DFT results

3C polytype of SiC (F-43m) with tin substituting for 3.12% of the silicon at a dopant density of 1.5×10²¹ cm⁻³, periodic array of neutral dopants, at the undoped r2SCAN lattice, no spin-orbit coupling / TASK on r²SCAN geometries (remark: not checked against measurements) / VBM shift upon doping, with host-core alignment 0.022 eV / remaining spectral weight at the top of the valence band 94 % / atom-projected weight of Sn at the valence band edge EV 2.9 % / change in CBM energy due to doping, with the host atom cores as reference 0.020 eV / retained spectral weight at the conduction band minimum (CBM) 98 % / tin character of the conduction band edge 4.3 %
SiGe:Al (F-43m, N_Al = 7.3×10²⁰ cm⁻³, 3.12% of Ge sites), ordered alloy, periodic array of neutral dopants, at the undoped r2SCAN lattice, no spin-orbit coupling / r2SCAN (remark: not checked against measurements) / VBM shift upon doping, with host-core alignment 0.096 eV / remaining spectral weight at the top of the valence band 97 % / atom-projected weight of Al at the valence band edge EV 2.1 % / change in CBM energy due to doping, with the host atom cores as reference 0.048 eV / retained spectral weight at the conduction band minimum (CBM) 99 % / aluminum character of the conduction band edge 0.7 %
W-doped InGaZnO4 (R3m, 11.1% of Zn sites substituted, 1.4×10²¹ cm⁻³), crystal with Ga and Zn in separate layers, periodic array of neutral dopants, at the undoped r2SCAN lattice, site symmetry m, no spin-orbit coupling / r2SCAN (remark: not checked against measurements) / VBM shift upon doping, with host-core alignment -0.210 eV / remaining spectral weight at the top of the valence band 60 % / atom-projected weight of W at the valence band edge EV 0.3 % / VBM exchange splitting ΔEex (minority − majority) 0.005 eV / change in CBM energy due to doping, with the host atom cores as reference -0.083 eV / retained spectral weight at the conduction band minimum (CBM) 99 %
GaAs:Se (F-43m, N_Se = 8.1×10²⁰ cm⁻³, 3.7% of As sites), periodic array of neutral dopants, at the undoped r2SCAN lattice, no spin-orbit coupling / r2SCAN (remark: not checked against measurements) / VBM shift upon doping, with host-core alignment -0.078 eV / remaining spectral weight at the top of the valence band 98 % / atom-projected weight of Se at the valence band edge EV 1.7 % / change in CBM energy due to doping, with the host atom cores as reference -0.137 eV / retained spectral weight at the conduction band minimum (CBM) 89 % / selenium character of the conduction band edge 3.7 %